First-principles data

LDA gives ZrGeO4 (P4/nbm) a conduction-band effective mass of 0.99 mₑ.